With RPBE//r²SCAN+rVV10, we obtain for the reaction O-Si(SiCl3)(OH)2* + H2O → O-Si(OH)3* + SiHCl3 (co-reactant's ligand exchange; following O-H* + Si2Cl6 → O-Si(SiCl3)Cl2* + HCl and then O-Si(SiCl3)Cl2* + H2O → O-Si(SiCl3)Cl(OH)* + HCl and then O-Si(SiCl3)Cl(OH)* + H2O → O-Si(SiCl3)(OH)2* + HCl; the grafted Si is bonded to one O of the surface; SiCl3 = trichlorosilyl) on α-cristobalite SiO2(101) with a single-silanol density of 4.9 nm⁻² (cell area 1.63 nm²) (remark: r2SCAN+rVV10 missed its lab check on barriers; a higher saddle may lie on the way) an activation energy from the adsorbed state of 1.58 eV, a ΔE‡ relative to separated reactants of 1.14 eV and a reverse barrier from the adsorbed products of 1.95 eV.

With RPBE//r²SCAN+rVV10, we obtain for the reaction Ge-H* + SiH2Cl2 → Ge-SiH2Cl* + HCl (ligand exchange on a hydrogen-ended surface) on Ge(100)-(2×1), with one H on each dimer atom (1.28 nm² cell) (remark: not checked against measurements) an activation energy from the adsorbed state of 1.84 eV, an apparent activation energy (TS relative to the separated reactants) of 2.10 eV, a reverse barrier from the adsorbed products of 1.15 eV and an overall energy barrier including desorption (largest rise from any state to a later one) of 2.10 eV.

With rev-vdW-DF2//r²SCAN+rVV10, we obtain for the etch step (*Si)2SiF2 + Br2(g) → (*Si)SiBrF2 + *SiBr (Br2 breaking the Si-Si back bond; once the site has reacted with 1 F2) on Si(111) surface with each topmost Si atom bonded to one F atom (cell area 1.15 nm²) (remark: r2SCAN+rVV10 missed its lab check on barriers; a lower path may exist; an adsorbed atom starts beneath the surface) an activation energy from the adsorbed state of 0.57 eV, an E(TS) − E(separated reactants) of 0.36 eV and an E_a,overall (largest value of later-state energy minus earlier-state energy) of 0.57 eV.

With RPBE//r²SCAN+rVV10, we obtain for the ligand transfer F* + AlH(CH3)2 → H* + AlF(CH3)2, which hands H to a top Al atom (originally bonded to 2 O and 2 F) on F-terminated α-Al2O3(0001) (10.2 F/nm²) (1.37 nm² supercell) (remark: r2SCAN+rVV10 missed its lab check on barriers; a higher saddle may lie on the way; a lower path may exist; the saddle may be that of another motion; the starting site has a lower form) an activation energy from the adsorbed state of 0.29 eV, an energy of the transition state relative to the isolated reactants of -0.79 eV, a reverse barrier from the adsorbed products of 0.37 eV and an overall barrier including desorption (largest rise from any state to a later one) of 0.88 eV.

Calculations on the reaction N-H* + SiH3(NiPr2) → N-SiH3* + HNiPr2 (first ligand exchange) on amorphous Si3N4 with 4.3 NH2 and 4.3 NH per nm² (cell area 1.16 nm²) with HSE06-D3(BJ)//r²SCAN+rVV10 (remark: r2SCAN+rVV10 missed its lab check on barriers; its edge-sharing tetrahedra may be unusually reactive; one patch of a glass that a learned potential made) yield an activation energy from the adsorbed state of 1.18 eV, a ΔE‡ relative to separated reactants of 0.35 eV, a reverse barrier from the adsorbed products of 1.44 eV and an overall energy barrier including desorption (largest rise from any state to a subsequent one) of 1.18 eV.